DFT results

Ca2ZnO2ClBr (space group I4mm), on the lattice of Sr2ZnO2ClBr; PBEsol; lowest optical phonon at the zone centre (negative if imaginary) 64.02 cm⁻¹; mean electronic relative permittivity 3.933; long-wavelength refractive index (mean over directions) 1.983; birefringence (extraordinary less ordinary index) -0.018
ordered Sr0.5Ca0.5Sb2 (space group P-1), biaxially strained by -1% in the (001) plane; r2SCAN; lowest optical phonon at the zone centre (negative if imaginary) 45.89 cm⁻¹
dihafnium silicide (Hf2Si) (space group I4/mcm); SevenNet-l3i5 (machine-learned potential); lowest optical phonon at the zone centre (negative if imaginary) 63.59 cm⁻¹
CrLi8 (space group I4/mmm); r2SCAN; lowest optical phonon at the zone centre (negative if imaginary) 136.3 cm⁻¹
Li6YLuAs4 (space group C2/m); PET-OMat-S (machine-learned potential); lowest optical phonon at the zone centre (negative if imaginary) 81.65 cm⁻¹
scheelite-type barium tungstate, +2.4% shear, axes [110] and [001]; PBEsol; lowest optical phonon at the zone centre (negative if imaginary) 58.21 cm⁻¹
GdPd2In (space group Fm-3m), +2% biaxial strain in (001), no Poisson relaxation; PET-OMat-S (machine-learned potential); lowest optical phonon at the zone centre (negative if imaginary) 35.41 cm⁻¹
SrZn2O3 (space group Immm); PBEsol; lowest optical phonon at the zone centre (negative if imaginary) 85.40 cm⁻¹; mean electronic relative permittivity 4.649; long-wavelength refractive index (mean over directions) 2.156
Sc2MnAuC (space group P4/mmm); r2SCAN (remark: not the ground state); lowest optical phonon at the zone centre (negative if imaginary) 73.95 cm⁻¹
ordered GaP0.5As0.5 (space group P3m1), +2.25% shear, axes [11-20] and [1-100]; HSE06; lowest optical phonon at the zone centre (negative if imaginary) 43.08 cm⁻¹
ordered Rb0.5K0.5AgSe (space group P-3m1); PBEsol; lowest optical phonon at the zone centre (negative if imaginary) 41.99 cm⁻¹
CaY2InO (space group P4/mmm); PBEsol; lowest optical phonon at the zone centre (negative if imaginary) 114.1 cm⁻¹; resistivity from phonons at 300 K (in the basal plane) 22.76 μΩ cm; resistivity from phonons at 300 K (along c) 34.51 μΩ cm; electron-phonon coupling constant λ 0.195; electrons' mean free path at 300 K 10.06 nm
ZrAgGa2 (space group P4/mmm), biaxially strained by -1.5% in the (001) plane; r2SCAN; lowest optical phonon at the zone centre (negative if imaginary) 89.27 cm⁻¹
Pb3CdSe4 (space group C2/m); PBEsol; lowest optical phonon at the zone centre (negative if imaginary) 47.70 cm⁻¹
AgHg2AlTe4 (space group I-42m); HSE06; lowest optical phonon at the zone centre (negative if imaginary) 27.48 cm⁻¹
Cd3ZnSeTe3 (space group R3m), -0.75% biaxial strain in the (10-10) plane; PBEsol; lowest optical phonon at the zone centre (negative if imaginary) 23.06 cm⁻¹
TlScCdF6 (space group P312), using the CsScCdF6 cell parameters; r2SCAN; lowest optical phonon at the zone centre (negative if imaginary) 20.66 cm⁻¹
theta-Al2O3 (space group C2/m); PBEsol; lowest optical phonon at the zone centre (negative if imaginary) 186.1 cm⁻¹; mean electronic relative permittivity 3.204; long-wavelength refractive index (mean over directions) 1.790 [measured: Al2O3 (corundum, R-3c): refractive index 1.76 (average value); Al2O3 (phase not stated): electronic permittivity 3.13 (square of refractive index)]
Rb2AuCl (space group Cmcm), +2.4% [010] uniaxial strain; HSE06; lowest optical phonon at the zone centre (negative if imaginary) 24.67 cm⁻¹
strontium magnesium fluoride (SrMgF4) (space group I4_1/a); r2SCAN; lowest optical phonon at the zone centre (negative if imaginary) 73.61 cm⁻¹; mean electronic relative permittivity 2.052; long-wavelength refractive index (mean over directions) 1.433; birefringence (extraordinary less ordinary index) 0.005
thortveitite-type scandium pyrogermanate (space group C2/m), biaxially strained by +3% in the (100) plane; r2SCAN; lowest optical phonon at the zone centre (negative if imaginary) -62.40 cm⁻¹; mean electronic relative permittivity 3.582; long-wavelength refractive index (mean over directions) 1.893 [measured: unstrained Sc2Ge2O7 (C2/m): refractive index 1.847]
ordered ZrS0.5SeTe0.5 (space group Cm), -0.5% [010] uniaxial strain; r2SCAN+D3(BJ); lowest optical phonon at the zone centre (negative if imaginary) 64.38 cm⁻¹
titanium(III) sulfide (Ti2S3) (space group R-3m); LDA; lowest optical phonon at the zone centre (negative if imaginary) 126.3 cm⁻¹
AgSnF6 (space group P-1); MACE-MPA-0 (machine-learned potential); lowest optical phonon at the zone centre (negative if imaginary) 72.09 cm⁻¹
CaLaAgGa (space group F-43m), using the CaLaCuGa cell parameters; r2SCAN; lowest optical phonon at the zone centre (negative if imaginary) 81.15 cm⁻¹
CrB-type yttrium monosilicide (space group Cmcm), -1.6% [100] uniaxial strain; PBEsol; lowest optical phonon at the zone centre (negative if imaginary) 154.6 cm⁻¹
CsSnFBr2 (space group P2_1/m); HSE06 (remark: doubtful: two programs disagree under PBEsol); lowest optical phonon at the zone centre (negative if imaginary) -34.62 cm⁻¹
copper metasilicate (CuSiO3) (space group Pmma); r2SCAN+D3(BJ) (remark: not the ground state; doubtful); lowest optical phonon at the zone centre (negative if imaginary) 44.97 cm⁻¹
MoGeSi (space group C2/m); PBEsol; lowest optical phonon at the zone centre (negative if imaginary) 166.9 cm⁻¹; electron-phonon coupling constant λ 0.097; electrons' mean free path at 300 K 28.60 nm
ordered Cd0.25Hg0.25Zn0.5Se (space group P3m1), +6.75% shear, axes [11-20] and [1-100]; HSE06; lowest optical phonon at the zone centre (negative if imaginary) 24.20 cm⁻¹
gamma-titanium aluminide (space group P4/mmm), +3.6% shear, axes [001] and [110]; EAM (force field); lowest optical phonon at the zone centre (negative if imaginary) 264.0 cm⁻¹
ZrTiGe (space group I4/mmm); r2SCAN; lowest optical phonon at the zone centre (negative if imaginary) 117.8 cm⁻¹